DFT results

Q: What does r2SCAN+rVV10 give for the etch step (*Ge)3GeBr + HBr(g) → (*Ge)2GeBr2 + *GeH (HBr breaking the Ge-Ge back bond) on Ge(111), with one H on each top Ge atom (1.25 nm² cell) (remark: its k-points omit Γ, so the gap may be too wide)?
A: The highest occupied level of the slab (before the step, relative to vacuum) is -4.98 eV and the lowest unoccupied level of the slab (before the step, relative to vacuum) is -3.49 eV.

Q: What does r2SCAN+rVV10 give for the reaction O-Ge(OEt)3* + Te(SiMe3)2 → O-Ge(OEt)2(Te(SiMe3))* + SiMe3(OEt) (ligand swap with a co-reactant; following O-H* + Ge(OEt)4 → O-Ge(OEt)3* + EtOH; the grafted Ge is bonded to one O of the surface) on α-cristobalite SiO2(101) with a single-silanol density of 4.9 nm⁻² (1.63 nm² surface cell)?
A: The highest occupied level of the slab (after the step, with any gaseous product gone, relative to vacuum) is -5.60 eV, the lowest unoccupied level of the slab (after the step, with any gaseous product gone, relative to vacuum) is -1.60 eV and the change in the cell's outward dipole (after the step, with any gaseous product gone, from the surface before the step) is 0.54 e Å.

Q: What does r2SCAN+rVV10 give for the etch step CH3Cl(g) → CH3 (on 1 O) + Cl (on 3 Y) (CH3Cl breaking its C-Cl bond) on bare C-type (bixbyite) Y2O3(111) (1.94 nm² supercell)?
A: The highest occupied level of the slab (before the step, relative to vacuum) is -5.72 eV, the lowest unoccupied level of the slab (before the step, relative to vacuum) is -2.22 eV and the change in the cell's outward dipole (at the transition state, from the surface before the step) is 0.27 e Å.

Task: estimate the r2SCAN+rVV10 result for the reaction Al-N-H* + SiH2Cl2 → Al-N-SiH2Cl* + HCl (next cycle's ligand exchange; following N-H* + AlMe3 → N-AlMe2* + CH4 and then N-AlMe2* + NH3 → N-AlMe(NH2)* + CH4 and then N-AlMe(NH2)* + NH3 → N-Al(NH2)2* + CH4; the grafted Al is bonded to one N and two NH2 of the surface) on β-Si3N4(0001) functionalized with 6.0 NH2 and 6.0 NH per square nanometer (1.50 nm² surface cell).
Answer: highest occupied level of the slab (before the step, relative to vacuum) -4.43 eV, lowest unoccupied level of the slab (before the step, relative to vacuum) -0.80 eV and change in the cell's outward dipole (at the transition state, from the surface before the step) -1.33 e Å

Task: estimate the r2SCAN+rVV10 result for the etch step (*Ge)(*Si)(*SiH)GeH + H(g) → (*Ge)(*SiH)GeH2 + *Si• (H• breaking the Ge-Si back bond, from the Ge side) on Si0.5Ge0.5(100)-(2×1), with one H on each dimer atom (at a site with one Ge that starts bonded to H at 1.54, Si at 2.40, Si at 2.46 and Ge at 2.44 Å, whose 2.40 Å bond breaks, 1.22 nm² cell) (remark: its k-points omit Γ, so the gap may be too wide; one random arrangement of the alloy).
Answer: highest occupied level of the slab (before the step, relative to vacuum) -5.06 eV and lowest unoccupied level of the slab (before the step, relative to vacuum) -3.38 eV

Q: What does r2SCAN+rVV10 give for the etch step (*Si)2(*SiH)SiH + F2(g) → (*Si)(*SiH)SiHF + *SiF (F2 breaking the Si-Si back bond; doped with As; As in place of a subsurface Si, two bonds from the site) on Si(100)-(2×1), with one H on each dimer atom (1.18 nm² cell) (remark: for very heavy doping, and the dopant's effect is uncertain by about 0.1 eV; its k-points omit Γ, so the gap may be too wide)?
A: The highest occupied level of the slab (after the step, with any gaseous product gone, relative to vacuum) is -3.82 eV and the lowest unoccupied level of the slab (after the step, with any gaseous product gone, relative to vacuum) is -3.71 eV.